formula & space group & functional & remark & result \\
\hline
tetragonal Pb$_2$ZrTiO$_6$(110) [perovskite (100)]/cubic CdS(100) interface & - & r²SCAN+rVV10 & - & work of separation (WoS) 1.05 J m⁻²; shortest interfacial contact distance 2.18 Å; interface dipole potential step ΔV -0.279 eV \\
Cmc21 Zn2PN3(100) on Pbca HfO2(011), fit 2 & - & r²SCAN+rVV10 & - & work of separation (WoS) 1.60 J m⁻²; shortest interfacial contact distance 1.95 Å; interface dipole potential step ΔV 0.598 eV \\
NiGe on an AlGaAs$_2$(001) substrate & - & r2SCAN meta-GGA & - & interfacial energy σ 1.22 J m⁻² \\
Ga$_{0.0625}$Al$_{0.9375}$N/In$_{0.3125}$Al$_{0.1875}$Ga$_{0.5}$N, pseudomorphic on GaN(0001) & - & HSE06 with spin–orbit coupling & this method failed a lab check: barrier for holes & ΔE$_v$ (Ga0.0625Al0.9375N relative to In0.3125Al0.1875Ga0.5N) -0.747 eV \\
rhombohedral Ba$_3$Nb$_2$O$_8$(0001) with a rhombohedral NiCl$_2$(0001) overlayer & - & r²SCAN+rVV10 with HSE06 band edges & - & ΔE$_v$ (NiCl$_2$ relative to Ba$_3$Nb$_2$O$_8$) -2.14 eV; ΔE$_c$ (NiCl$_2$ relative to Ba$_3$Nb$_2$O$_8$) -4.09 eV \\
tetragonal ZrO$_2$(100) with an orthorhombic CaTiO$_3$(010) overlayer & - & r²SCAN+rVV10 with HSE06 band edges & - & ΔE$_v$ (CaTiO$_3$ relative to ZrO$_2$) 0.475 eV; ΔE$_c$ (CaTiO$_3$ relative to ZrO$_2$) -1.29 eV \\
cubic Au(111)/monoclinic La$_2$SiO$_5$(100) interface & - & r²SCAN+rVV10 & this method failed a lab check: work of separation & work of separation (WoS) 0.776 J m⁻² \\
W$_2$C(111) with a NiAl(110) overlayer & - & r²SCAN+rVV10 & - & interfacial cleavage energy 3.01 J m⁻²; work of adhesion (limited to the metal's work of cohesion) 3.01 J m⁻²; interfacial separation 1.78 Å \\
Pm-3m TlBr(110) on Pm-3m BaSnO3(110), fit 4 & - & r²SCAN+rVV10 & - & work of separation (WoS) 0.972 J m⁻²; shortest interfacial contact distance 2.57 Å; interface dipole potential step ΔV -0.501 eV \\
ordered ZnSe$_{0.25}$S$_{0.75}$ & I-42m, no. 121 & HSE06 with spin-orbit coupling where it matters, over all directions & - & electron effective mass 0.19 mₑ \\
monoclinic ZrS$_3$(001) with a cubic NaCl(100) overlayer & - & r²SCAN+rVV10 with HSE06 band edges & - & ΔE$_v$ (NaCl relative to ZrS$_3$) -0.959 eV; ΔE$_c$ (NaCl relative to ZrS$_3$) 3.76 eV \\
Ti5Te4 & I4/m & r²SCAN+rVV10 & - & volumetric mass density 6.17 g/cc; energy relative to the most stable decomposition products -73 meV atom⁻¹; energy of cohesion 4.64 eV per atom; electronic density of states at the Fermi level N(E$_F$) 0.49 per eV per atom \\
rhombohedral Al$_2$O$_3$(0001) with an orthorhombic FeP$_2$(010) overlayer & - & r²SCAN+rVV10 with HSE06 band edges & - & ΔE$_v$ (FeP$_2$ relative to Al$_2$O$_3$) 1.38 eV; ΔE$_c$ (FeP$_2$ relative to Al$_2$O$_3$) -5.21 eV \\
barium orthovanadate & R-3m, no. 166 & r2SCAN meta-GGA & - & formation enthalpy -3.1 eV per atom \\
cubic GeTe(110) with an orthorhombic RbO(011) overlayer, coincidence cell 2 & - & r²SCAN+rVV10 with HSE06 band edges & - & ΔE$_v$ (RbO relative to GeTe) -0.458 eV; ΔE$_c$ (RbO relative to GeTe) 2.76 eV \\
cubic Ag(111)/rhombohedral MgCN$_2$(01-12) interface & - & r²SCAN+rVV10 & - & shortest interfacial contact distance 2.56 Å; interface dipole potential step ΔV 0.826 eV \\
orthorhombic MgB$_7$(011) with a tetragonal NbO$_2$(100) overlayer & - & r²SCAN+rVV10 with HSE06 band edges & - & ΔE$_v$ (NbO$_2$ relative to MgB$_7$) -0.0615 eV; ΔE$_c$ (NbO$_2$ relative to MgB$_7$) -0.698 eV \\
W$_{0.5}$Mo$_{0.5}$Te$_2$/WSSe vdW heterojunction & - & r²SCAN+rVV10 & - & interfacial binding energy (E$_b$) 17.5 meV Å⁻²; interlayer spacing 3.75 Å; potential step due to the interface dipole -0.0153 eV \\
orthorhombic ZrO$_2$(110)/tetragonal CuGaS$_2$(110) interface, coincidence cell 2 & - & r²SCAN+rVV10 & - & work of separation (WoS) 1.36 J m⁻²; shortest interfacial contact distance 1.86 Å; interface dipole potential step ΔV -1.86 eV \\
cubic BeSe(110)/rhombohedral B(01-12) interface & - & r²SCAN+rVV10 & - & work of separation (WoS) 1.69 J m⁻²; shortest interfacial contact distance 1.80 Å; interface dipole potential step ΔV -0.459 eV \\
orthorhombic BaGeO$_3$(001)/orthorhombic LaFeO$_3$(110) interface & - & r²SCAN+rVV10 & - & work of separation (WoS) 1.00 J m⁻²; shortest interfacial contact distance 2.44 Å; interface dipole potential step ΔV -0.335 eV \\
CsCu$_2$Sc$_3$Se$_6$ & C2/m, no. 12 & r2SCAN meta-GGA & - & volumetric mass density 4.93 g/cc; energy relative to the most stable decomposition products -5 meV atom⁻¹; energy of cohesion 4.49 eV per atom \\
In$_5$P$_3$S$_3$(010) surface & Pmm2, no. 25 & r²SCAN+rVV10 & - & surface formation energy 0.7 J m⁻² \\
Im-3 IrP3(100) on Fd-3m Si(100) & - & r²SCAN+rVV10 with HSE06 band edges & - & ΔE$_v$ (IrP$_3$ relative to Si) 0.801 eV; ΔE$_c$ (IrP$_3$ relative to Si) 0.381 eV \\